{"compound": "Hf₂Y₂O₅Se₂", "space_group": "I4/mmm, #139", "system": "Zr-for-Y substitution (ZrY)", "method": "r²SCAN with HSE06 band edges", "number of unpaired spins in charge state +1": 0.00, "number of unpaired spins in charge state 0": 1, "number of unpaired spins in charge state -1": 2}